Calculated properties

ordered Be2Hf0.5Zr0.5 (C2/m) was studied in LAK (remark: doubtful: it includes the strain energy of another functional's geometry), where its energy relative to the composition-weighted average of Be2Hf and Be2Zr in their P6/mmm forms equals 1.713 meV per atom.